compound; symmetry; system; method; remark; result; lab value
W(110) (clean surface); -; "reaction [C2H3O2]* + Mo(C6H6)2 → [C2H3O2]Mo(C6H6)* + C6H6 at a full inhibitor layer of acetic acid (bound by AcOH → C2H3O2* + ½ H2; 7.4 per nm²), less one molecule per cell,, 1.48 nm² cell, gas at 10 Pa"; transition-state theory on optB88-vdW//r2SCAN+rVV10; "not checked against measurements; a lower path may exist; a structure isn't fully relaxed; from a constrained structure, not a true saddle; the top may be a constrained point on the way into the layer; the true top may be higher; with estimated vibrations"; log10 of the reaction probability per surface collision at 250 °C -28.3; -
amorphous InGaZnO4 (cooled at 270 K/ps); -; Ga atom (bonded to 4 O at 1.87 to 1.92 Å), defect-free, quenched sample 2; HSE06 on r2SCAN geometries; "such values missed their lab check; a learned potential made the glass"; ⁷¹Ga quadrupolar coupling constant C_Q 13.0 MHz; -
gaseous CoF(CO)3; -; name: tricarbonylfluorocobalt; ωB97X-D3(BJ); a ground state's spin is unsure; "vibrational zero-point energy 0.671 eV; ω_min (harmonic) 54 cm-1; highest vibrational frequency in the harmonic approximation 2241 cm-1"; -
Cu; Fm-3m; (221) surface, unreconstructed, vicinal to (111); PBEsol; not checked against measurements; work function Φ 4.64 eV; Cu (Fm-3m): work function = 4.59 eV